| compound | symmetry | functional | result |
|---|---|---|---|
| radium lanthanum cobalt sulfide RaLa2CoS5 | I4/mcm | r²SCAN | field gradient Vzz (Co) -4.66 ×10²¹ V/m²; field gradient's asymmetry (Co) 0.00; quadrupole coupling size (Co) 47.3 MHz; highest NQR line (Co) 10.1 MHz |
| LaInTeO6 | P-31c | r²SCAN | field gradient Vzz (La) -5.37 ×10²¹ V/m²; field gradient's asymmetry (La) 0.00; quadrupole coupling size (La) 26.8 MHz; highest NQR line (La) 5.74 MHz; field gradient Vzz (In) 6.73 ×10²¹ V/m²; field gradient's asymmetry (In) 0.00 |
| barium strontium molybdenum oxide Ba3SrMo2O9 | P-3m1 | r2SCAN+U | field gradient Vzz (Sr) -6.60 ×10²¹ V/m²; field gradient's asymmetry (Sr) 0.00; quadrupole coupling size (Sr) 48.6 MHz; highest NQR line (Sr) 8.11 MHz; field gradient Vzz (Mo) -14.3 ×10²¹ V/m²; field gradient's asymmetry (Mo) 0.00 |
| SrCa2LaCo intermetallic | P4/mmm | r²SCAN | field gradient Vzz (Co) 3.47 ×10²¹ V/m²; field gradient's asymmetry (Co) 0.00; quadrupole coupling size (Co) 35.2 MHz; highest NQR line (Co) 7.54 MHz |
| CsK(NO3)2 | C2/c | r²SCAN | field gradient Vzz (Cs) -2.57 ×10²¹ V/m²; field gradient's asymmetry (Cs) 0.67; quadrupole coupling size (Cs) 0.213 MHz; highest NQR line (Cs) 0.043 MHz; field gradient Vzz (K) -0.81 ×10²¹ V/m²; field gradient's asymmetry (K) 0.59 |
| V4FeRh intermetallic | P4/mmm | r²SCAN | field gradient Vzz (Fe) -2.87 ×10²¹ V/m²; field gradient's asymmetry (Fe) 0.00; field gradient Vzz (Rh) -7.01 ×10²¹ V/m²; field gradient's asymmetry (Rh) 0.00 |
| Ta14NbIr intermetallic | Cmmm | r²SCAN | field gradient Vzz (Nb) 7.92 ×10²¹ V/m²; field gradient's asymmetry (Nb) 0.42; quadrupole coupling size (Nb) 61.3 MHz; highest NQR line (Nb) 10.1 MHz |
| Rb2NaCmF6 | I4/m | r²SCAN | field gradient Vzz (Rb) -3.32 ×10²¹ V/m²; field gradient's asymmetry (Rb) 0.00; quadrupole coupling size (Rb) 10.7 MHz; highest NQR line (Rb) 5.37 MHz; field gradient Vzz (Na) 0.111 ×10²¹ V/m²; field gradient's asymmetry (Na) 0.00 |